Al3P2As (C2/c) by DFT (r2SCAN) => calculated bandgap 0.00 eV
HfPdNiAl (F-43m) by hybrid DFT (HSE06) => E_form -0.76 eV per atom
MoMnCoZn (F-43m) by MACE-MPA-0 (machine-learned potential) (remark: without LO-TO splitting) => highest phonon wavenumber at q = 0 (without LO–TO splitting) 223 cm-1
Sn2PbCdS4 (Cmmm) by DFT (PBEsol) => average volume per atom 23.0 Å^3/atom
Nb5Pt2 (I4/mmm) by HSEsol => electronic density of states near the Fermi level (within about 0.2 eV) 0.703 states/eV per atom
C2H5N3O3 (Cc), at 1 GPa by r2SCAN+rVV10 => calculated minimum vertical band gap 3.615 eV
YNi4GaAl2 (R-3m) by optB88-vdW => calculated bandgap 0.00 eV
Pd4Ag5 (Immm), (100)-plane biaxial strain: +1.5% by EAM (force field) => average volume per atom 16.1 Å^3/atom
CdPt4PdSb (P4/mmm) by SCAN => calculated bandgap 0.00 eV
cubic double perovskite Pb2ScNbO6 by SevenNet-0 (machine-learned potential) => average volume per atom 13.9 Å^3/atom
La2Co4MgZn (Amm2), on the lattice of Sc2Co4MgZn by hybrid DFT (HSE06) => calculated bandgap 0.00 eV
FeNi7B4 (Cmm2) by hybrid DFT (HSE06) (remark: doubtful) => average volume per atom 8.8 Å^3/atom
Fe2Mn3Pt2Ni (Pmm2), -1.5% biaxial strain in the (001) plane by PBEsol+DMFT => calculated bandgap 0.00 eV
Ca3Al2O6 (I4/mmm) by DFT (PBEsol) => C13 64.25 GPa, C33 266.9 GPa, C44 74.74 GPa, Hill-averaged Poisson ratio 0.278
PuRhGa (P-62m) by mBEEF (remark: not the ground state) => electronic density of states near the Fermi level (within about 0.2 eV) 2.320 states/eV per atom, degree of spin polarisation around EF 74.43 %, maximum site-projected spin moment 5.284 Bohr magnetons
α-O, initially C2/c by BEEF-vdW => maximum site-projected spin moment 0.820 Bohr magnetons, energy difference ΔE with respect to the C2/m phase -0.18 meV atom⁻¹
Sc4Pt3Zn (P4/mmm), (001)-plane biaxial strain: -0.8% by DFT (r2SCAN) => average volume per atom 17.7 Å^3/atom
Ta5Pd (P4/mmm) by DFT (PBEsol) => average volume per atom 17.2 Å^3/atom
ZrCr2MnO8 (Cm) by DFT (PBEsol) => maximum site-projected spin moment 2.459 Bohr magnetons
Y3CoGaS7 (P63), no spin by DFT (r2SCAN) => ΔE vs. the FM-initialized calculation 530.7 meV per Co atom
Mo4Te7Se (Cm), (100)-plane biaxial strain: -3.6% by rev-vdW-DF2 => average volume per atom 23.5 Å^3/atom
FeAu2In (Pmmm), +1.5% uniaxial deformation along [100] by DFT (r2SCAN) => average volume per atom 17.3 Å^3/atom
CaCuBi (P63/mmc) by PET-OMat-S (machine-learned potential) => average volume per atom 25.1 Å^3/atom
Zr5Te4 (I4/m), +1.6% biaxial strain in the (001) plane, other dimensions held by DFT (r2SCAN) => electronic density of states near the Fermi level (within about 0.2 eV) 0.629 states/eV per atom, ΔE vs. the undeformed cell 6.512 meV atom⁻¹, average in-plane stress (tensile positive) 2.483 GPa